Simulation summary

beta-AlGaO3 (C2/m) | DFT (r2SCAN) (remark: doubtful: it includes the strain energy of another functional's geometry) | energy of mixing ΔE_mix (reference states: Ga2O3 and Al2O3, both in space group C2/m) -5.439 meV/atom
Li2BrCl (Imma), I substituting for Br (site 1 of 2), 1 in 8 | RPBE (remark: doubtful: it includes the strain energy of another functional's geometry) | substitution energy E_sub 0.88 eV